Calculated properties

With DFT-PBEsol, we obtain for MgInP2C2 (Pmm2) an a-axis lattice constant of 2.589 Å, a lattice constant b of 5.387 Å, a cell length c of 7.135 Å, a mass density of 3.756 g/cc and a nearest-neighbor distance averaged over all atoms of 1.955 Å. With DFT-PBEsol, we obtain for NbTiV2Si4 (Pmmm) an a-axis lattice constant of 3.411 Å, a lattice constant b of 4.302 Å, a cell length c of 7.461 Å, a mass density of 5.383 g/cc, a nearest-neighbor distance averaged over all atoms of 2.494 Å and a d_min(Nb–first shell) of 2.605 Å. In the lab, WO3 (P21/c) shows a density of 7.16 g/cm³ (crystalline, approximate). With DFT-PBE, we obtain for WO3 (Pbca) an a-axis lattice constant of 7.527 Å, a lattice constant b of 7.869 Å, a cell length c of 7.717 Å and a mass density of 6.738 g/cc. With PBE+D3(BJ), we obtain for ordered WS1.5Te0.5 (Pmc21) (-2.4% uniaxial strain along [100]) an a-axis lattice constant of 3.161 Å, a lattice constant b of 5.591 Å, a cell length c of 12.85 Å, a mass density of 8.650 g/cc, a nearest-neighbor distance averaged over all atoms of 2.454 Å and a d_min(S–first shell) of 2.397 Å. Calculations on CrVO4 (Cmmm) (-2% uniaxial strain along [001]) with DFT-PBE yield an a-axis lattice constant of 6.399 Å, a lattice constant b of 6.472 Å, a cell length c of 2.824 Å, a mass density of 4.740 g/cc, a nearest-neighbor distance averaged over all atoms of 1.908 Å and a d_min(O–first shell) of 1.908 Å. With DFT-PBE, we obtain for TaMnSi (Ima2) an a-axis lattice constant of 7.021 Å, a lattice constant b of 10.99 Å and a cell length c of 6.410 Å. Calculations on Tm2MnSi3 (P63/mmc) with DFT-PBE yield an a-axis lattice constant of 8.117 Å and a cell length c of 7.669 Å. Calculations on TiPtSe2Te2 (P-3m1) (at 4 GPa) with rev-vdW-DF2 yield an a-axis lattice constant of 3.759 Å, a cell length c of 10.97 Å, a mass density of 8.120 g/cc, a nearest-neighbor distance averaged over all atoms of 2.625 Å, a d_min(Te–first shell) of 2.649 Å and a longest Te bond length in the first coordination shell of 2.649 Å. With DFT-PBE, we obtain for ordered Sn0.1Ge0.9 (Imm2) an a-axis lattice constant of 4.140 Å, a lattice constant b of 20.70 Å, a cell length c of 5.855 Å, a mass density of 5.112 g/cc and a nearest-neighbor distance averaged over all atoms of 2.513 Å. Calculations on a 2D sheet of ZrVSe2Te2 with DFT (LDA) yield an a-axis lattice constant of 3.564 Å, a lattice constant b of 6.209 Å, a nearest-neighbor distance averaged over all atoms of 2.577 Å and a z_max − z_min of the atomic positions of 3.441 Å. Calculations on SbNb2VO10 (Pm) with DFT-r2SCAN yield an a-axis lattice constant of 3.820 Å, a lattice constant b of 3.756 Å, a cell length c of 12.84 Å, a mass density of 4.679 g/cc, a nearest-neighbor distance averaged over all atoms of 1.861 Å and a β (conventional cell) of 92.86 °. With DFT-r2SCAN, we obtain for PbSnSTe (Pmm2) (-3% biaxial strain in the (001) plane) an a-axis lattice constant of 4.182 Å, a lattice constant b of 6.022 Å, a cell length c of 4.821 Å, a mass density of 6.641 g/cc, a nearest-neighbor distance averaged over all atoms of 2.869 Å and a d_min(Pb–first shell) of 3.030 Å.